Computed values

Ga$_3$NAs$_2$ in Imm2, orthorhombic | PBEsol | DOS within ~0.2 eV of E$_F$ 0.038 states/eV per atom | isotropic shear modulus μ (Hill approximation) 51.99 GPa | VRH-averaged elastic modulus E 130.8 GPa
Zn$_3$Sb$_2$ in Pn$\bar{3}$m, cubic | PW91 (remark: doubtful) | DOS within ~0.2 eV of E$_F$ 0.209 states/eV per atom
ordered InSbSe$_{1.5}$Te$_{1.5}$ in Imm2, orthorhombic, -2% uniaxial strain along [001] | PBEsol (remark: doubtful) | DOS within ~0.2 eV of E$_F$ 0.380 states/eV per atom
In$_2$Ag$_3$Au in P$\bar{6}$m2, hexagonal, +2.4% biaxial strain in the (0001) plane | r²SCAN+D3(BJ) | DOS within ~0.2 eV of E$_F$ 0.212 states/eV per atom
MoB in Cmcm, orthorhombic, on the lattice of CrB | LDA | DOS within ~0.2 eV of E$_F$ 0.322 states/eV per atom | Fermi velocity averaged over the Fermi surface 7.575 10⁵ m/s
C11b NbSi2 in I4/mmm | PBEsol | DOS within ~0.2 eV of E$_F$ 0.315 states/eV per atom | Fermi velocity averaged over the Fermi surface 6.755 10⁵ m/s
Ti3Hf2C2N3 in Cm, -1.5% biaxial strain in the (010) plane | PBEsol | DOS within ~0.2 eV of E$_F$ 0.302 states/eV per atom | energy relative to the unstrained structure 8.980 meV/atom | average in-plane normal stress (+ tensile, − compressive) -9.177 GPa
InMn$_3$Ti$_3$Sb in Amm2, orthorhombic, +2.4% biaxial strain in the (001) plane, other dimensions held | PBEsol (remark: doubtful) | DOS within ~0.2 eV of E$_F$ 0.876 states/eV per atom | degree of spin polarisation around E$_F$ -12.16 % | highest spin magnetic moment among all atomic sites 2.624 Bohr magnetons | energy relative to the unstrained structure 12.94 meV/atom | average in-plane normal stress (+ tensile, − compressive) 5.580 GPa
NbInS$_3$, two-dimensional structure, +0.75% biaxial strain in its plane | PBEsol+SOC (remark: doubtful) | DOS within ~0.2 eV of E$_F$ 0.367 states/eV per atom
PbAl$_2$SrO$_6$ in P4/mmm, tetragonal, at 2 GPa | PBE | DOS within ~0.2 eV of E$_F$ 0.612 states/eV per atom
WGeTi in C2/m, monoclinic | PBEsol | DOS within ~0.2 eV of E$_F$ 0.405 states/eV per atom
NiSe, two-dimensional structure, +4% biaxial strain in its plane | PBE+SOC | DOS within ~0.2 eV of E$_F$ 1.089 states/eV per atom
OsCaO$_2$Se in P4/mmm, tetragonal, at 12 GPa | PBE (remark: doubtful) | DOS within ~0.2 eV of E$_F$ 0.431 states/eV per atom
Cu2In2SnSb in P-4m2, +1.5% biaxial strain in the (001) plane | PBEsol | DOS within ~0.2 eV of E$_F$ 0.339 states/eV per atom | energy relative to the unstrained structure 3.656 meV/atom | average in-plane normal stress (+ tensile, − compressive) 2.096 GPa
TiGeSi in Fdd2, orthorhombic, -0.8% biaxial strain in the (001) plane | PBEsol | DOS within ~0.2 eV of E$_F$ 0.358 states/eV per atom | energy relative to the unstrained structure 2.941 meV/atom | average in-plane normal stress (+ tensile, − compressive) -3.482 GPa
MoWTaP$_3$ in P3m1, trigonal, +4.5% uniaxial strain along [0001] | PBE (remark: doubtful: the k-mesh, or the interpolation on it, may be too coarse) | DOS within ~0.2 eV of E$_F$ 0.424 states/eV per atom